Calculated properties

Crystal, Symmetry, Case, Functional, Remark, Result, measured
LiIrS2, No. 164, -, DFT-PBEsol, -, calculated band gap 1.06 eV, -
Cs2AuI, Fm-3m, -, DFT-HSE06, -, calculated smallest direct gap 3.660 eV, -
CaPdAgGa, No. 160, -, DFT-PBEsol, -, "resistivity times mean free path, ρλ (mean over directions) 9.949 10⁻¹⁶ Ω m²; resistivity times mean free path, ρλ (in the basal plane) 8.161 10⁻¹⁶ Ω m²; resistivity times mean free path, ρλ (along c) 17.71 10⁻¹⁶ Ω m²; Poisson's ratio (Hill average) 0.307; longitudinal speed of sound in a polycrystal 3.683 km/s; transverse speed of sound in a polycrystal 1.943 km/s", -
monoclinic AlNbO4, -, "+2% biaxial strain in the (001) plane, other dimensions held", DFT-r2SCAN, -, static dielectric constant 14.5, "unstrained AlNbO4 (C2/m): static permittivity 12 (ceramic, at microwave frequency)"
CrPt4, I4/m, -, DFT-r2SCAN, not the ground state, lowest optical phonon at the zone centre (negative if imaginary) 76.84 cm⁻¹, -
Ga4SiO8, No. 12, +1.5% biaxial strain in the (001) plane, DFT-r2SCAN, -, static dielectric constant 12.0, -
Ni2In-type CaH2, -, started as P63/mmc, PET-OMAD-S (machine-learned potential), -, energy relative to the Pnma structure 40.84 meV/atom, -
HfAgGa, No. 187, -, DFT-HSE06, -, bulk modulus 123 GPa, -